First-principles data

| Formula | Symmetry | Functional | Volume [Å³/atom] |
|---|---|---|---|
| V4GeSiN2 | P-6m2 | r²SCAN | 11.3 |
| USiSe | I4/mmm, #139 | PET-OMat-S (machine-learned potential) | 20.8 |